First-principles data

[r2SCAN+rVV10] 180° DW on (10-10) in wurtzite-type Al0.667Ga0.333N, the zigzag inversion boundary IDB*, one random arrangement of 216 sites: mean bond distance around Al atoms in the domain interior = 1.891 Å, mean bond distance around Ga atoms in the domain interior = 1.942 Å, average bond length of Al at the domain wall = 1.885 Å, average bond length of Ga at the domain wall = 1.936 Å
[r2SCAN+rVV10] 180° DW on (21-30) in wurtzite-type Al0.870Sc0.130N, an IDB* with a kink every 2½ cells, whose step moves those kinks, one random arrangement of 216 sites: mean bond distance around Al atoms in the domain interior = 1.898 Å, mean bond distance around Sc atoms in the domain interior = 2.056 Å, average bond length of Al at the domain wall = 1.894 Å, average bond length of Sc at the domain wall = 2.053 Å
[r2SCAN+rVV10] 180° DW on (10-10) in wurtzite-type Al0.833B0.167N, the zigzag inversion boundary IDB*, one random arrangement of 216 sites: mean bond distance around Al atoms in the domain interior = 1.880 Å, mean bond distance around B atoms in the domain interior = 1.648 Å, average bond length of Al at the domain wall = 1.873 Å, average bond length of B at the domain wall = 1.645 Å
[r2SCAN+rVV10] rutile TiO2 supercell (16 formula units) containing 1 oxygen vacancy and 2 Al substituting for Ti, lowest arrangement found, (101) film clamped to the lattice of RuO2, space group P1 (remark: not checked against measurements; the rutile cell can't hold a distortion that may lower it; for one orientation of the dopants): mean bond distance around Al = 1.895 Å, length of the shortest bond to any aluminum atom = 1.862 Å, Al-site ECoN = 6, maximum deviation of aluminum from its ideal crystallographic position = 0.07 Å, mean bond distance around Ti = 1.931 Å, length of the shortest bond to any titanium atom = 1.755 Å
[r2SCAN+rVV10] 180° DW on (21-30) in wurtzite-type Al0.917Y0.083N, an IDB* with a kink every 2½ cells, whose step moves those kinks, one random arrangement of 216 sites: mean bond distance around Al atoms in the domain interior = 1.901 Å, mean bond distance around Y atoms in the domain interior = 2.185 Å, average bond length of Al at the domain wall = 1.897 Å, average bond length of Y at the domain wall = 2.212 Å
[r2SCAN+rVV10] 180° DW on (10-10) in wurtzite-type Al0.833Lu0.167N, the zigzag inversion boundary IDB*, one random arrangement of 216 sites: mean bond distance around Al atoms in the domain interior = 1.907 Å, mean bond distance around Lu atoms in the domain interior = 2.154 Å, average bond length of Al at the domain wall = 1.901 Å, average bond length of Lu at the domain wall = 2.195 Å
[r2SCAN+rVV10] brookite TiO2 with 2 Al for Ti and 2 F for O in 8 formula units, lowest arrangement found, stress-free, space group P-1 (remark: not checked against measurements; the brookite cell's phonons weren't tested): mean bond distance around Al = 1.883 Å, Al-site ECoN = 6, mean bond distance around Ti = 1.929 Å, Ti-site ECoN = 5.5
[r2SCAN+rVV10] 180° DW on (21-30) in wurtzite-type Al0.917Ga0.083N, an IDB* with a kink every 2½ cells, whose step moves those kinks, one random arrangement of 216 sites: mean bond distance around Al atoms in the domain interior = 1.890 Å, mean bond distance around Ga atoms in the domain interior = 1.941 Å, average bond length of Al at the domain wall = 1.883 Å, average bond length of Ga at the domain wall = 1.935 Å
[r2SCAN+rVV10] rutile TiO2 with 2 Al for Ti and 1 O vacancy in 16 formula units, lowest arrangement found, (100) film at +2% biaxial strain, space group P1 (remark: not checked against measurements; the rutile cell can't hold a distortion that may lower it): mean bond distance around Al = 1.916 Å, length of the shortest bond to any aluminum atom = 1.886 Å, Al-site ECoN = 6, maximum deviation of aluminum from its ideal crystallographic position = 0.07 Å, mean bond distance around Ti = 1.943 Å, length of the shortest bond to any titanium atom = 1.760 Å
[r2SCAN+rVV10] 180° DW on (10-10) in wurtzite-type Al0.917Gd0.083N, the zigzag inversion boundary IDB*, one random arrangement of 216 sites: mean bond distance around Al atoms in the domain interior = 1.903 Å, mean bond distance around Gd atoms in the domain interior = 2.212 Å, average bond length of Al at the domain wall = 1.897 Å, average bond length of Gd at the domain wall = 2.275 Å
[r2SCAN+rVV10] the 180° domain wall on (10-10) in wurtzite Al0.574Zn0.213Hf0.213N, the zigzag inversion boundary IDB*, one random arrangement of 216 sites: mean bond distance around Al atoms in the domain interior = 1.906 Å, mean bond distance around Zn atoms in the domain interior = 2.050 Å, mean bond distance around Hf atoms in the domain interior = 2.050 Å, average bond length of Al at the domain wall = 1.904 Å, average bond length of Zn at the domain wall = 2.038 Å, average bond length of Hf at the domain wall = 2.053 Å
[r2SCAN+rVV10] 180° DW on (10-10) in wurtzite-type Al0.926Mg0.037Zr0.037N, the zigzag inversion boundary IDB*, one random arrangement of 216 sites: mean bond distance around Al atoms in the domain interior = 1.894 Å, mean bond distance around Mg atoms in the domain interior = 2.036 Å, mean bond distance around Zr atoms in the domain interior = 2.047 Å, average bond length of Al at the domain wall = 1.889 Å, average bond length of Mg at the domain wall = 2.043 Å, average bond length of Zr at the domain wall = 2.047 Å
[r2SCAN+rVV10] rutile TiO2 supercell (8 formula units) containing 1 oxygen vacancy and 2 Al substituting for Ti, lowest arrangement found, stress-free, space group Cm (remark: not checked against measurements; a lower form of the rutile cell exists): mean bond distance around Al = 1.873 Å, length of the shortest bond to any aluminum atom = 1.781 Å, Al-site ECoN = 5.4, maximum deviation of aluminum from its ideal crystallographic position = 0.29 Å, mean bond distance around Ti = 1.927 Å, length of the shortest bond to any titanium atom = 1.750 Å
[r2SCAN+rVV10] the 180° domain wall on (11-20) in wurtzite Al0.958Sc0.042N, the armchair inversion boundary, one random arrangement of 240 sites: mean bond distance around Al atoms in the domain interior = 1.892 Å, mean bond distance around Sc atoms in the domain interior = 2.049 Å, average bond length of Al at the domain wall = 1.885 Å, average bond length of Sc at the domain wall = 2.046 Å
[r2SCAN+rVV10] rutile TiO2 with 2 Al for Ti and 1 O vacancy in 16 formula units, lowest arrangement found, (110) film clamped to the lattice of MoO2, space group C2 (remark: not checked against measurements; the rutile cell can't hold a distortion that may lower it; for one orientation of the dopants): mean bond distance around Al = 1.840 Å, length of the shortest bond to any aluminum atom = 1.802 Å, Al-site ECoN = 4.9, maximum deviation of aluminum from its ideal crystallographic position = 0.31 Å, mean bond distance around Ti = 1.916 Å, length of the shortest bond to any titanium atom = 1.723 Å
[r2SCAN+rVV10] 180° DW on (10-10) in wurtzite-type Al0.667Mg0.167Si0.167N, the zigzag inversion boundary IDB*, one random arrangement of 216 sites: mean bond distance around Al atoms in the domain interior = 1.895 Å, mean bond distance around Mg atoms in the domain interior = 2.029 Å, mean bond distance around Si atoms in the domain interior = 1.782 Å, average bond length of Al at the domain wall = 1.888 Å, average bond length of Mg at the domain wall = 2.030 Å, average bond length of Si at the domain wall = 1.771 Å
[r2SCAN+rVV10] the 180° domain wall on (10-10) in wurtzite Al0.833Mg0.111Ta0.056N, the zigzag inversion boundary IDB*, one random arrangement of 216 sites: mean bond distance around Al atoms in the domain interior = 1.898 Å, mean bond distance around Mg atoms in the domain interior = 2.044 Å, mean bond distance around Ta atoms in the domain interior = 1.949 Å, average bond length of Al at the domain wall = 1.892 Å, average bond length of Mg at the domain wall = 2.043 Å, average bond length of Ta at the domain wall = 2.014 Å
[r2SCAN+rVV10] 180° DW on (10-10) in wurtzite-type Al0.926Sc0.037Y0.037N, the zigzag inversion boundary IDB*, one random arrangement of 216 sites: mean bond distance around Al atoms in the domain interior = 1.897 Å, mean bond distance around Sc atoms in the domain interior = 2.057 Å, mean bond distance around Y atoms in the domain interior = 2.175 Å, average bond length of Al at the domain wall = 1.892 Å, average bond length of Sc at the domain wall = 2.070 Å, average bond length of Y at the domain wall = 2.176 Å
[r2SCAN+rVV10] perovskite CaTiO3 with 2 Y for Ca and 2 Al for Ti in 8 formula units, one quasi-random cell, stress-free, space group P1 (remark: not checked against measurements): mean bond distance around Al = 1.920 Å, length of the shortest bond to any aluminum atom = 1.902 Å, Al-site ECoN = 6, maximum deviation of aluminum from its ideal crystallographic position = 0.04 Å, maximum deviation of oxygen from its ideal crystallographic position = 0.56 Å